Computed values

Task: estimate the HSE12 result for the (100) surface of ordered Hg0.6Zn0.4Te (Imm2) (8.9 Å thick film).
Answer: computed band gap 1.93 eV

Task: estimate the r²SCAN result for a neutral missing palladium atom (v_Pd) (site 2 of 4) in Y2TiPd9 intermetallic (P4/mmm) (24-atom supercell, elemental reference states).
Answer: formation energy 1.55 eV

Q: What does r²SCAN give for substitutional lead on the tin site (Pb_Sn) in C2Ge3Si3Sn2 (C2) (sublattice concentration 1/6)?
A: The computed widest gap near the Fermi level is 0.233 eV and the computed gap between filled and empty levels is 0.233 eV.

Task: estimate the HISS result for a (11-20) thin film of LaAuAs (lanthanum gold arsenide) (roughly 9 angstroms thick, using the ordered phase's crystallographic axes).
Answer: work function 4.24 eV

Q: What does MACE-MPA-0 (machine-learned potential) give for the (010) surface of Sc2SbBi (Pbcm) (10.8 Å film)?
A: The surface energy is 0.74 J/m².

Task: estimate the r²SCAN result for a neutral Au vacancy in Zr2AuAl3 (R-3m) (48-atom cell).
Answer: mean outward shift of the defect site's first shell of neighbours -0.084 Å and largest shift of a host atom 0.102 Å

Q: What does r²SCAN give for Mn5Fe2Ni3 intermetallic (Cmmm) (remark: doubtful: this method may have relaxed the cell to another structure than the given one)?
A: The formation energy is -0.13 eV per atom.

Q: What does r²SCAN give for the (10-10) surface of FePt2 (P63/mmc) (14.9 Å film)?
A: The net magnetic moment is 1.39 μB per atom.

Q: What does GGA-PBEsol give for Bi substituting for Si (4-fold site) in Y2Ni4AlSi3 (C222) (1 in 9)?
A: The density of states within about 0.4 eV of the Fermi level is 0.583 states/eV per atom.

Task: estimate the r²SCAN result for substitutional tantalum on the molybdenum site (Ta_Mo) (site 3 of 3) in Mo3Se4Te4W (Pmm2) (sublattice concentration 1/6) (remark: doubtful: it includes the strain energy of another functional's geometry).
Answer: substitution energy -0.20 eV

Task: estimate the HSE result for SrPdSi3 (strontium palladium silicide) (I4mm) (remark: doubtful: it includes the strain energy of another functional's geometry).
Answer: formation energy -0.55 eV per atom

Task: estimate the r²SCAN result for substitutional thallium on the aluminum site (Tl_Al) in Ti4Al intermetallic (C2/c) (sublattice concentration 1/6).
Answer: lattice constant a 7.173 Å, lattice constant b 13.38 Å, lattice constant c 4.475 Å, mean distance from the doped site to its 13 nearest neighbours 3.005 Å and change in volume per atom 1.327 %

Task: estimate the GGA-PBEsol result for a neutral missing molybdenum atom (v_Mo) (site 3 of 4) in TaW5Mo3 intermetallic (P-1) (36-atom supercell, elemental reference states).
Answer: formation energy 3.85 eV

Q: What does HSE give for the (10-10) surface of V3W3Ge2 (vanadium tungsten germanide) (R32) (9.8 Å thick film)?
A: The density of states within about 0.2 eV of the Fermi level is 0.494 states/eV per atom.

Task: estimate the MS0 result for a neutral interstitial nitrogen atom (N_i) in cubic As3Yb4 (28-atom host supercell, As-rich regime).
Answer: formation energy 1.52 eV

Task: estimate the r2SCAN+rVV10 result for substitutional zinc on the palladium site (Zn_Pd) in Y2CoPdC (yttrium cobalt palladium carbide) (P4/mmm) (sublattice concentration 1/6).
Answer: density of states within about 0.4 eV of the Fermi level 0.447 states/eV per atom